Simulation summary

formula; space group; case; method; result
SrPbO2; P-3m1; -; PBEsol; conduction-band effective mass 0.50 m_0
β-KrF2; P42/mnm; at 8 GPa; HSE06+D3; "theoretical minimum direct band gap 5.081 eV; directionally averaged hole effective mass (harmonic mean) 1.430 m_0"